Calculated properties

r2SCAN+rVV10//rev-vdW-DF2 gives the reaction MoH2(EtCp)2* → MoH2(EtCp)* + (EtCp)* on Mo(110) precovered with 9.1 O per nm² (1.75 nm² cell) (remark: the same calculation in rev-vdW-DF2 missed its lab check on clean surfaces' barriers) a transition-state level on the energy profile, with the gas-phase reactant as zero of -3.75 eV and a transition-state destabilisation relative to the clean surface, both energies referenced to the gas (positive = less stable) of 1.09 eV.

r2SCAN+rVV10//rev-vdW-DF2 predicts that the reaction Ru(PhEt)(chd)* → Ru(chd)* + PhEt* on Ru(10-15) precovered with 11.8 H per nm² (1.69 nm² cell, PhEt: ethylbenzene, chd: 1,3-cyclohexadiene) (remark: the same calculation in rev-vdW-DF2 missed its lab check on clean surfaces' barriers; the barrier may be too high, as the path starts above the reactants' lowest state; any barrier to entering the layer is left out) has a transition-state level on the energy profile, with the gas-phase reactant as zero of -3.92 eV.

RPBE//rev-vdW-DF2 predicts that the dissociation step *Zn(C2H5)2 → *Zn(C2H5) + *C2H5 on Zn/Rh(111) with 15.9 Zn atoms per nm² already on the surface (1.01 nm² cell) has a transition-state level on the energy profile, with the gas-phase reactant as zero of 0.83 eV.

rev-vdW-DF2 gives the reaction Ir(MeCp)(chd)* → Ir(cyclo[C(CH2)CHCHCHCH])(chd)* + H* on Ir(111) precovered with 5.6 CO per nm² (1.61 nm² cell, chd: 1,3-cyclohexadiene) (remark: this method missed its lab check on clean surfaces' barriers; any barrier to entering the layer is left out) a transition-state level on the energy profile, with the gas-phase reactant as zero of -0.32 eV.